Calculations on V14N15 (P-6m2) with r²SCAN yield a heat of formation of -1.24 eV atom⁻¹.
With r²SCAN, we obtain for KLuZrO4 (P-42_1m) an atomic volume of 14.9 Å^3/atom.
With r²SCAN, we obtain for ZnO (Immm) a hydrogenic acceptor binding energy of 153.0 meV, an aB* of a hydrogen-like acceptor of 2.8 Å, a hydrogenic donor binding energy of 9.2 meV, an effective donor Bohr radius aD of 41.0 Å and a static permittivity εs in the screened Coulomb potential of a point charge of 19.5.
Calculations on SrZnO2 (Pnma) with r²SCAN yield a largest principal effective mass of holes of 44.61 m0, an energy separation to the next band at the valence band maximum of 0.01 eV, a minimum VB1–VB2 splitting over states near the VBM of 0.00 eV and a splitting between the spin-up and spin-down valence band maxima of 0.00 eV.
With r²SCAN, we obtain for Y23AgAl8O48 (P1) an atomic volume of 13.0 Å^3/atom.
Calculations on CuZn2AlP8 (P2_1/c) with r2SCAN+rVV10 yield a heat of formation of -0.30 eV atom⁻¹.
With r²SCAN, we obtain for the (111) facet of CoAl3 (C2/m) (no spin) a γ_surf of 1.67 J/m^2.
Calculations on BaPbBi4NiTiSi12O36 (P312) with r²SCAN yield a net spin moment of 0.00 Bohr magnetons per atom.
With r²SCAN, we obtain for the (10-10) facet of Be11PdSe12 (P321) (remark: perhaps lowered by a distortion) a γ_surf of 0.13 J/m^2.
With the study of a defect (r2SCAN+rVV10, against HSE06's band edges), we obtain for interstitial H in Ca3BiI3 (Pmmm) a formation energy of H_i⁺ at the VBM of 1.23 eV.
Calculations on Ag2CdGeS4 (Pmn21) with r2SCANh yield a heat of formation of -0.48 eV atom⁻¹.
Calculations on FePd3 (I4/mmm) with r²SCAN yield a net spin moment of 1.04 Bohr magnetons per atom. Experiment gives FePd3 (Cu3Au type, Pm-3m) a saturation moment per atom of 1.1 μB (polycrystal, atomically ordered, extrapolated to 0 K, magnetisation).
Calculations on the (10-10) facet of Mo2ZnN (P6_3/mmc) with GGA-PBEsol yield a γ_surf of 2.16 J/m^2.
Calculations on Mg2Be3Te5 (P2_1) with HSE06 yield a calculated Eg^dir of 3.43 eV.
With r²SCAN, we obtain for a neutral Ga-site vacancy in Lu2PtGa (Fm-3m) (Ga-rich) a defect formation energy of 0.89 eV.
Calculations on CoAlTe3 (R3m) with r2SCAN+rVV10 yield a bulk modulus B of 39 GPa.